Computed values

Crystal; Symmetry; Case; Theory; Remark; Result; experiment
CsGaCdBr6; P312, #149; -; MACE-MPA-0 (machine-learned potential); -; lowest ω_opt(Γ) (< 0 if imaginary) 26.78 cm^-1; -
YAgSSe; Cmm2; +1.5% uniaxial strain along [010]; PET-OMat-S (machine-learned potential); -; atomic volume 23.5 Å³ per atom; -
ZrNiZnAl; P-3m1, #164; in the unit cell of ZrNiAuAl; HSE12s+SOC; -; electronic DOS in a window of about ±0.2 eV centered on the Fermi energy 0.428 states/eV per atom; -
CuCd2As2O8; P-1, #2; -; B3LYP; -; theoretical energy band gap 3.86 eV; -
RbY2CsS4; P-6m2; -; HSE06; -; atomic volume 28.1 Å³ per atom; -
PdNiAuIn; Pmmm, #47; (001) biaxial strain, ε∥ = -3%, ε⊥ = 0; r2SCAN; -; "average distance from each atom to its closest neighbor 2.674 angstrom; shortest bond length from Au to its first coordination sphere 2.674 angstrom; longest Au bond length in the first coordination shell 2.825 angstrom"; -
SrCdO2; P3121; -; r2SCAN; without LO-TO splitting; highest phonon wavenumber at q = 0 (without LO–TO splitting) 538 cm^-1; -
Sc2InGaO6; P-3m1, #164; -; HSE06; -; formation energy per atom -2.60 eV per atom; -
Ti2NbSi3; P-6m2, #187; -; PBEsol; -; ρ × λ parallel to the c axis 41.25 10⁻¹⁶ Ω m²; -
Ba2CaTa2O8; R-3m, #166; -; r2SCAN; -; average electron effective mass 0.46 m0; -
Sr2Cu2ZnO2Se2; I4/mmm, #139; -; r2SCAN; -; lowest ω_opt(Γ) (< 0 if imaginary) 38.35 cm^-1; -
CsNa2BiF6; R3, #146; -; PBEsol; -; "C33 35.48 GPa; C44 12.09 GPa; ν_VRH 0.309; longitudinal acoustic velocity (polycrystalline average) 3.044 km s⁻¹; transverse sound velocity vt of the polycrystalline aggregate 1.599 km s⁻¹; θD from elastic constants 205.4 K"; -
Zn2STe; P-4m2, #115; uniaxial [001] strain of +0.8%; r2SCAN; -; atomic volume 23.9 Å³ per atom; -
I3BrCl4; Pm; -; r2SCAN+D3(BJ); -; "harmonic average of the effective mass of holes over crystal directions 1.846 m0; Voigt–Reuss–Hill shear modulus 4.78 GPa; Hill-averaged Young's modulus 12.25 GPa; maximum zone-centre phonon frequency ω_max of the modelled cell 328.1 cm^-1; alloy formation enthalpy from the Cm parent compounds ICl and BrCl 15.06 meV/atom; ν_VRH 0.282"; -
ScNb2Si; P4/mmm, #123; in the unit cell of ScNb2Al; LDA (VWN); doubtful; mean magnitude of the group velocity on the Fermi surface 2.828 10⁵ m/s; -
CdZn2Ga; P4/mmm; on the lattice of AuZn2Ga; WC; -; electronic DOS in a window of about ±0.2 eV centered on the Fermi energy 0.252 states/eV per atom; -
NaScSe2; R3m, #160; -; RS-DDH; -; theoretical energy band gap 2.37 eV; -
AuCoP; F-43m, #216; -; HSE06; -; "electronic DOS in a window of about ±0.2 eV centered on the Fermi energy 0.357 states/eV per atom; spin polarization near the Fermi level -7.56 %; maximum local spin moment 1.900 Bohr magnetons"; -
ZrAgGa2; P4/mmm; -; PBEsol; without LO-TO splitting; highest phonon wavenumber at q = 0 (without LO–TO splitting) 224 cm^-1; -
zinc blende BP; F-43m, #216; -; r2SCAN; -; "a 4.532 angstrom; density 2.982 g/cc; average distance from each atom to its closest neighbor 1.962 angstrom; minimum distance from B to any other atom 1.962 angstrom"; a = 4.538 Å (sphalerite, 298 K, low-temperature form), density 2.97 g/cm³ (cubic)
Ti4TaWAl6; C2/m, #12; -; AM05; -; "electronic DOS in a window of about ±0.4 eV centered on the Fermi energy 0.682 states/eV per atom; alloy formation enthalpy from the Cmmm parent compounds Ti2TaAl3 and Ti2WAl3 8.913 meV/atom"; -
KNaS2O5; P21/m, #11; -; PBEsol; -; θD from elastic constants 204.3 K; -
RaAlO6I; P312; -; HSE06; -; theoretical Eg (direct) 4.719 eV; -
Ba2ZrTiN4; P4mm, #99; (001) in-plane biaxial strain of +2.4%; MACE-MPA-0 (machine-learned potential); -; lowest ω_opt(Γ) (< 0 if imaginary) 69.68 cm^-1; -